Crystal, Case, Theory, Remark, Result
zincblende cadmium(II) telluride, "tellurium-site arsenic (AsTe), charge -1, atom: Te with 4 Cd at 2.82 to 2.89 Å, 4.6 Å from the defect", PBEsol ΔSCF on r²SCAN geometries, "such values missed their lab check, which had only other elements", ΔEB(Te 3d) relative to the perfect crystal -0.29 eV
diamond cubic elemental silicon, "tellurium-platinum pair (TeSi–PtSi), charge 0, atom: Te with 1 Pt at 2.57 Å and 3 Si at 2.57 Å, part of the defect", PBEsol ΔSCF on r²SCAN geometries, "such values missed their lab check, which had only other elements; the ground state's spin is unsure; one k-point can split like atoms by about 0.3 eV", Te 3d core-level binding energy shift relative to substitutional Te on the Si site in charge state +2 -1.03 eV